Computed values

According to HSE06, Re4Te3Se5 (space group P1) has a theoretical minimum direct band gap of 1.45 eV. According to r2SCAN, GaAs with 30% GaP, doped with 10^16.87 cm⁻³ Be, grown at 720 °C with anion share 0.4 has a log₁₀ of the valence-band hole concentration in cm⁻³ of 16.85, a log10 of the solubility limit in cm⁻³ of 20.21 and a solute supersaturation Δμ of -1.15 eV. At the r2SCAN+rVV10 level, NbIO6 (space group P-42_1m) shows a magnetic moment of 0.00 μ_B/atom. At the r2SCAN level, EuHBr (space group P4/nmm) shows a theoretical minimum direct band gap of 0.71 eV. At the r2SCAN+rVV10 level, the beryllium indium fluoride BeInF5 (space group Pnma) shows a signed distance to the hull of all other phases (positive above) of 22 meV atom⁻¹. According to PBE, Sr2PdPt (space group Fm-3m) has a volume of 25.4 A^3/atom. According to r2SCAN, the ruthenium aluminum silicide Ru2AlSi2 (space group P4/mmm) has a theoretical band gap of 0.00 eV. According to r2SCAN, the yttrium palladium hydride Y2Pd6H (space group Fm-3m) has a heat of formation of -0.82 eV/atom.